DFT-PBEsol run on OH-terminated amorphous SiO2 (4.1 OH nm⁻²), band of the O-H stretch of OH bonded to Si (2 modes per cell) at the reacting site before the step O-H* + SiMe3(OEt) → O-SiMe2(OEt)* + CH4, cell area 1.5 nm² (remark: not checked against measurements; one small patch, and a learned potential made the glass) finished: IR band intensity per simulation cell (electric field along the surface normal) = 67 km/mol